First-principles data

Mg1 Se5 Zn4 (I-4m2), -1.5% biaxial strain parallel to (001)
functional: PET-MAD-S 1.6 (machine-learned potential)
strain energy Es: 2.518 meV atom⁻¹
mean in-plane stress (negative in compression): -1.166 GPa